First-principles data

Cs₂CoSiO₄ (space group Cmc2₁) (at 300 K) was studied in r2SCAN+U, where its median speed (heat carriers along the worst direction) equals 1.2 km/s and its median lifetime (heat carriers along the worst direction) equals 9.3 ps.